Simulation summary

formula & functional & remark & adatom migration barrier for hopping in the most favorable direction [eV] & Ed (hopping, second easiest direction) [eV] & surface exchange barrier [eV] \\
\hline
isolated Mo(ads) on biaxially strained Cu(110) (ε = −3%, compressive) & DFT (PBEsol) & not checked against measurements; the adatom is metastable, as it's lower once it enters or rearranges the surface; the adatom is partly embedded, or the surface buckles under it & 0.208 & 1.819 & 0.040 \\